DFT results

## ZnO (space group #156)
DFT (r2SCAN) results
lowest Γ-point phonon frequency excluding acoustic modes (imaginary reported as negative): 56.53 cm^-1

## ZnIn<sub>2</sub>GeN<sub>4</sub> (space group #121)
hybrid DFT (HSE06) results
calculated E<sub>g</sub>^dir: 1.537 eV

## TiGeO4 (space group C2/m)
hybrid DFT (HSE06) results
volume: 11 Å3/atom

## BaPtGa (space group #129)
DFT (r2SCAN) results
remark: without LO-TO splitting
highest optical phonon frequency at Γ: 176 cm^-1